Calculated properties

Calculations on gaseous CF3Br (name: bromotrifluoromethane) with ωB97M-V//ωB97X-D3(BJ) yield a contribution of bromine 4p atomic orbitals to the molecular orbital that loses an electron on vertical ionization of 95 %, a contribution of fluorine 2p atomic orbitals to the molecular orbital that loses an electron on vertical ionization of 4 % and a root-mean-square radius of the orbital emptied on vertical ionisation of 1.3 angstrom.
Calculations on gaseous TaBr5 (name: tantalum pentabromide) with ωB97M-V//ωB97X-D3(BJ) yield a contribution of bromine 4p atomic orbitals to the molecular orbital that loses an electron on vertical ionization of 99 % and a root-mean-square radius of the orbital emptied on vertical ionisation of 2.3 angstrom.
With ωB97M-V//ωB97X-D3(BJ), we obtain for gaseous AlBr3(NCMe) (name: (acetonitrile)tribromoaluminium) a contribution of bromine 4p atomic orbitals to the molecular orbital that loses an electron on vertical ionization of 100 % and a root-mean-square radius of the orbital emptied on vertical ionisation of 2.5 angstrom.
Calculations on gaseous NbBr5 (name: niobium pentabromide) with ωB97M-V//ωB97X-D3(BJ) yield a contribution of bromine 4p atomic orbitals to the molecular orbital that loses an electron on vertical ionization of 99 % and a root-mean-square radius of the orbital emptied on vertical ionisation of 2.3 angstrom.
Calculations on gaseous AlBr3(NHMe2) (name: tribromo(dimethylamine)aluminium) with ωB97M-V//ωB97X-D3(BJ) yield a contribution of bromine 4p atomic orbitals to the molecular orbital that loses an electron on vertical ionization of 100 % and a root-mean-square radius of the orbital emptied on vertical ionisation of 2.5 angstrom.
With ωB97M-V//ωB97X-D3(BJ), we obtain for gaseous AlBr3(PMe3) (name: tribromo(trimethylphosphine)aluminium) a contribution of bromine 4p atomic orbitals to the molecular orbital that loses an electron on vertical ionization of 56 %, a contribution of phosphorus 3p atomic orbitals to the molecular orbital that loses an electron on vertical ionization of 27 %, a contribution of carbon 2p atomic orbitals to the molecular orbital that loses an electron on vertical ionization of 6 %, a contribution of phosphorus 3s atomic orbitals to the molecular orbital that loses an electron on vertical ionization of 5 %, a contribution of hydrogen 1s atomic orbitals to the molecular orbital that loses an electron on vertical ionization of 4 % and a root-mean-square radius of the orbital emptied on vertical ionisation of 2.5 angstrom.
Calculations on gaseous GaBr3(C2H4) (name: tribromo(ethylene)gallium) with ωB97M-V//ωB97X-D3(BJ) yield a contribution of bromine 4p atomic orbitals to the molecular orbital that loses an electron on vertical ionization of 99 % and a root-mean-square radius of the orbital emptied on vertical ionisation of 2.2 angstrom.
With ωB97M-V//ωB97X-D3(BJ), we obtain for gaseous VOBr3 (name: tribromooxovanadium) a contribution of bromine 4p atomic orbitals to the molecular orbital that loses an electron on vertical ionization of 100 % and a root-mean-square radius of the orbital emptied on vertical ionisation of 2.5 angstrom.
Calculations on gaseous NiHBr (name: bromohydridonickel) with ωB97M-V//ωB97X-D3(BJ) yield a contribution of bromine 4p atomic orbitals to the molecular orbital that loses an electron on vertical ionization of 92 %, a contribution of nickel 3d atomic orbitals to the molecular orbital that loses an electron on vertical ionization of 7 % and a root-mean-square radius of the orbital emptied on vertical ionisation of 1.4 angstrom.
Calculations on gaseous TiOBr2 (name: dibromooxotitanium) with ωB97M-V//ωB97X-D3(BJ) yield a contribution of bromine 4p atomic orbitals to the molecular orbital that loses an electron on vertical ionization of 93 %, a contribution of oxygen 2p atomic orbitals to the molecular orbital that loses an electron on vertical ionization of 7 % and a root-mean-square radius of the orbital emptied on vertical ionisation of 2.3 angstrom.
With ωB97M-V//ωB97X-D3(BJ), we obtain for gaseous PtBr4 (name: platinum tetrabromide) (remark: a ground state's spin is unsure) a contribution of bromine 4p atomic orbitals to the molecular orbital that loses an electron on vertical ionization of 100 % and a root-mean-square radius of the orbital emptied on vertical ionisation of 2.6 angstrom.
With ωB97M-V//ωB97X-D3(BJ), we obtain for gaseous BrF3 (name: bromine trifluoride) a contribution of bromine 4p atomic orbitals to the molecular orbital that loses an electron on vertical ionization of 56 %, a contribution of fluorine 2p atomic orbitals to the molecular orbital that loses an electron on vertical ionization of 43 % and a root-mean-square radius of the orbital emptied on vertical ionisation of 1.5 angstrom.